First-principles data

rev-vdW-DF2 gives CHCHN* → CCHN* + H* on Al/Ni-terminated NiAl(110) a C-H bond length in the transition state (breaking bond) of 1.71 Å, a ν_imag of the transition state (magnitude, slab frozen) of 717 cm-1, a q_Bader(ads) at the TS of -2.23 e and a ZPE correction to the forward barrier of -0.14 eV.
HSE06 hybrid DFT gives Al0.67Sc0.33N (wurtzite), Ca content 8.33% and Hf content 8.33% of cation sites (σ = 0, single SQS configuration, Al24Sc16Hf4Ca4N48) (remark: the same calculation in r2SCAN+rVV10 missed its lab check) a high-frequency relative permittivity ε∞ perpendicular to c of 4.99 and an out-of-plane optical dielectric constant (parallel to c) of 5.26.
r2SCAN + spin-orbit coupling + Boltzmann transport gives CaCu5-type SrCu5 [P6/mmm] (remark: the same calculation in r2SCAN missed its lab check) a phonon-limited electrical resistivity along a at 673 K of 31.0 micro-ohm cm, an electron-phonon resistivity at 673 K along [001] of 15.7 micro-ohm cm and a directionally averaged electron-phonon resistivity at 673 K of 23.4 micro-ohm cm.
r2SCAN with HSE06 band edges predicts that Mn on Hf's site in HfO2 [Pca21] (remark: a charge may not be stable; less sure for a partly filled d or f shell; the host's gap may be too narrow; this method missed its lab check) has a (+/0) charge transition level above the VBM of 0.81 eV and a donor ionization energy (+/0) of 5.27 eV.
r2SCAN meta-GGA predicts that GaN (wurtzite), Zn content 16.7% and Hf content 16.7% of cation sites ((0001) growth plane, +2% biaxial strain, disorder represented by a single quasi-random Ga32Zn8Hf8N48 supercell) (remark: not checked against measurements) has a kt² of 12.4 %.
optB88-vdW//rev-vdW-DF2 predicts that adsorbed O2 on Ir(211) (remark: the same calculation in rev-vdW-DF2 missed its lab check on binding energies) has a Gibbs free energy change on adsorption (harmonic) at 200 °C and 10 Pa of -1.37 eV, a Gibbs free energy change on adsorption (harmonic) at 300 °C and 10 Pa of -1.12 eV and a Gibbs free energy change on adsorption (harmonic) at 400 °C and 10 Pa of -0.88 eV.
r2SCAN on r2SCAN+rVV10 geometries gives an N atom (in C4H12NSi; bonded to 2 C and Si; accepting an H bond from O) of the adsorbed product of the step O-H* + SiH2(NEt2)2 → O-SiH2(NEt2)* + HNEt2 on amorphous SiO2 with 4.1 OH groups/nm² (at a coverage of 0.69/nm²) (remark: one small patch, and a learned potential made the glass; the surface is metastable, as it has a lower form; the product may have lower forms) a N Bader charge (ground state) of -1.52 e, a Bader charge on N in the core-hole state, including the charge of the hole of -1.32 e and a Bader electron gain ΔN of the adsorbate in response to core ionization (overestimates the transferred charge) of 0.14.
r2SCAN+rVV10 gives H2Se adsorbed on bare α-Al2O3(0001) (coverage 0.73 per nm², intact) (remark: at best metastable, as a reacted form is lower in r2SCAN+rVV10) a shortest Se(adsorbate)-Al(surface) bond length of 2.56 Å and a largest Se-H bond length change, adsorbed minus free molecule of 0.040 Å.